At the BLYP+D3(BJ) level, a thin (110)-oriented layer of aluminum arsenide (AlAs) (about 10 Å thick, with Sb for the outermost As) shows an IP of 4.33 eV.
According to PBEsol, the (111) surface of alpha-Sn (Fd-3m) (7.5 Å film, hydrogen-capped) has an IP of 4.67 eV.
According to LDA, layered hexagonal scandium nitride(112̄0) (5.5 Å film) has an IP of 3.18 eV.
According to revTPSS, trigonal Sn₂GeSeTe₂(112̄0) (P3m1, #156) (4.3 Å film) has an IP of 4.68 eV.
At the PBEsol level, the (100) surface of tetragonal strontium hydride bromide (SrHBr) (P4/nmm, #129) (8.4 Å film) shows an IP of 5.24 eV.
According to RPBE, the (112̄0) surface of trigonal magnesium germanium nitride (MgGeN₂) (P3m1, #156) (9.6 Å film) has an IP of 4.43 eV.
At the PBE0@PBE level, the (010) surface of GaAl2P3 (Imm2) (5.8 Å film) shows an IP of 6.36 eV.
According to r2SCAN, gamma''-iron mononitride(110) (5.9 Å film) (remark: doubtful) has an IP of 5.22 eV.